Computed values

| Formula | Symmetry | Case | Functional | Remark | Result |
|---|---|---|---|---|---|
| Cl adatom on Co/Si-terminated CoSi(100) pre-dosed with CO at 3.4 nm⁻² | - | surface cell area 1.17 nm² | rev-vdW-DF2 | - | shortest Cl–Si bond length between adsorbate and surface 2.21 Å; shortest Cl–Co bond length between adsorbate and surface 2.42 Å |
| polar o-phase (Pca21) Hf0.5Zr0.5O2 (100) film with 6 layers of metal ions and vacuum on both sides | - | polar axis c, alternating Hf and Zr cation planes, 1×2 surface supercell, unpassivated, 2 In_Hf + 1 V_O per 51 Å² cell, dopants in the middle layers | r2SCAN on r2SCAN+rVV10 geometries | not checked against measurements; the doped film is only metastable; includes a rearrangement of a face; its sign can depend on which middle layer the dopants took | change in the vacuum-level step ΔE_vac due to doping (high-E_vac minus low-E_vac surface, labeled before doping) -0.38 eV |
| the aqueous reaction H2O2 + H16Ge10 (SMILES [GeH2]1[GeH]2[GeH2][GeH]3[GeH2][GeH]1[GeH2][GeH]([GeH2]2)[GeH2]3) → H2O + H16Ge10O (SMILES [O]1[GeH2][GeH]2[GeH2][GeH]3[GeH2][GeH]1[GeH2][GeH]([GeH2]2)[GeH2]3) | - | undissociated molecules at 1 mol/L in pure water, no explicit solvent | ωB97M-V/C-PCM//B3LYP-D4 | checked against only a few measurements | G(products) − G(reactants) at 25 °C -318.6 kJ mol⁻¹ |
| AlSb | F-43m | Cd on Al's site at the Al core of the 30° Shockley partial, Burgers vector 1/6⟨112⟩, line along ⟨110⟩, glide plane (111), core structure: glide set, with its core atoms paired along the line, one defect per 17.5 Å of line | HSE06 on r2SCAN geometries | the same calculation in r2SCAN missed its lab check in Si; includes the potential of a charged line, which depends on the cell | binding energy to the dislocation in charge state -1 (positive = attractive) 0.12 eV |
| inward B diffusion at Ru(10-10) | - | boron at 1.4 atoms per nm², moving from its lowest energy minimum at depths up to 2.15 Å to its lowest at depths of 2.15 to 4.3 Å | r2SCAN+rVV10 + harmonic transition-state theory on rescaled rev-vdW-DF2 geometries and vibrations | not checked against measurements; a host atom moved far off its site | lg(k/s⁻¹) at 200 °C -15.3; lg(k/s⁻¹) at 300 °C -10.4; lg(k/s⁻¹) at 400 °C -6.9 |
| amorphous ternary oxide containing indium and zinc in a mole ratio of 2 to 1 | - | In atom (neighbours O at 2.12, 2.13, 2.20, 2.22, 2.25 and 2.42 Å; nearest metal In at 3.25 Å), undefected host, quenched structure no. 8 | r2SCAN ΔSCF | not checked against measurements; a learned potential made the glass | XPS chemical shift ΔEb of the In 3d level relative to its mean in the defect-free film 0.08 eV |
| GaAlAs2 in the P-4m2 structure with 6.25% substitution of Ga by Be (6.8×10²⁰ cm⁻³) | - | long-range-ordered alloy, regularly spaced neutral dopants, constrained to the pristine r2SCAN cell, no SO coupling | TASK on r2SCAN geometries | not checked against measurements | Fermi level position below the VBM in a rigid-band model of the undoped host with the same number of holes 0.192 eV; rigid-band DOS at EF of the host at the same p-type carrier concentration 5.7e+21 per eV per cm³ |
| amorphous ternary oxide containing indium and gallium in a mole ratio of 1 to 1 | - | O atom (bonded to 2 In and 1 Ga; 3.28 Å from the defect) at an O vacancy holding one H (charge -1; as H on metal; the missing O was bonded to 3 In and 1 Ga; nearest metals In at 1.6 Å, Ga at 1.7 Å, In at 2.4 Å, In at 2.4 Å and Ga at 3.6 Å) | HSE06 on r2SCAN geometries | such values missed their lab check; a learned potential made the glass; metals trap two of the electrons, and in HSE06 such forms are almost never as stable as charge +1 | ¹⁷O quadrupole coupling C_Q (eQV_zz/h) 4.45 MHz |
| bare Pt(111) | - | ordered monolayer of the alkyne C20H38 (R-C≡CH → RCC* + ½ H2, R = octadecyl) | BEEF-vdW on rev-vdW-DF2 geometries | not checked against measurements; a small difference, which magnifies errors; at one density or more, includes a rearrangement of the surface | differential reaction energy per molecule from 3.75 to 4.28 molecules/nm² (negative = favorable) -1.0 eV; differential reaction energy per molecule from 4.28 to 5.00 molecules/nm² (negative = favorable) 0.0 eV |
| an extra Ti atom in silicon-rich hydrogenated amorphous silicon nitride (SiN:H) with 13% H | - | mean over cells' lowest sites | HSE06 on r2SCAN geometries | not checked against measurements; the glass is a bond-switching model; the guest binds to a flaw of the glass in some cells; inside a band | (+3/+2) defect level above the top of the valence band -0.24 eV |
| zircon (ZrSiO4) | - | F substituting for O neighboring an interstitial H atom, charge +1, spin 1/2, about C1 symmetry, nucleus: O with 1 Si at 1.62 Å and 2 Zr at 2.13 to 2.27 Å, 2.27 Å from the atom with the most spin | r2SCAN on HSE06 geometries | this charge is never the stable one; in a test radical the isotropic part was over 25% off the all-electron value | isotropic ¹⁷O HFCC 0.13 MHz; anisotropic ¹⁷O hyperfine coupling constant b (A∥ = a + 2b) -1.07 MHz |
| HfO2 | P21/c | cleavage through a sheet of interstitial H in the (-111) plane, baddeleyite structure, axes a < b < c, β = 100°, 4.57 H per nm² or 2 per primitive cell of the plane, neutral cell, cut between atomic planes 0.67 Å apart, with O outermost on both sides | PBEsol on rescaled r2SCAN geometries | not checked against measurements | change in unrelaxed cleavage energy per H atom with respect to the pristine crystal -0.40 eV; σ_max of the rigid traction–separation curve (estimated at the r²SCAN peak position) 24.6 GPa; relative change in peak traction compared with the pure crystal, estimated at the r2SCAN peak opening -10.3 % |